Formula, Symmetry, Case, Method, Remark, Result
polar o-HfO2 with 6.25% of the cations replaced by Ni and 3.12% of the O sites left vacant as compensation, -, "stress-free, one quasi-random Hf30Ni2O62 cell", r²SCAN+rVV10, -, mean Bader charge of Ni 1.30 e; mean Bader charge of Hf 2.72 e; mean Bader charge of O -1.36 e
NiSi (nickel monosilicide), Pnma, -, r²SCAN, -, mean Bader charge of Ni -0.55 e; mean Bader charge of Si 0.55 e
"vacancy-compensated Ni-doped ZrO2 in the antipolar Pbca structure, 6.25% Ni on cation sites, 3.12% V_O on O sites", -, "stress-free, one quasi-random Zr30Ni2O62 cell", r²SCAN+rVV10, -, mean Bader charge of Ni 1.29 e; mean Bader charge of Zr 2.68 e; mean Bader charge of O -1.34 e
NiAl, Pm-3m, -, r²SCAN, -, mean Bader charge of Ni -1.94 e; mean Bader charge of Al 1.94 e
tetragonal (P42/nmc) HfO2 with Ni on 9.38% of the cation sites and compensating vacancies on 4.69% of the O sites, -, "stress-free, one quasi-random Hf29Ni3O61 cell", r²SCAN+rVV10, "the tetragonal cell is distorted, and is tetragonal only on average", mean Bader charge of Ni 1.32 e; mean Bader charge of Hf 2.73 e; mean Bader charge of O -1.36 e
"vacancy-compensated Ni-doped HfO2 in the antipolar Pbca structure, 3.12% Ni on cation sites, 1.56% V_O on O sites", -, "stress-free, one quasi-random Hf31NiO63 cell", r²SCAN+rVV10, -, mean Bader charge of Ni 1.29 e; mean Bader charge of Hf 2.73 e; mean Bader charge of O -1.36 e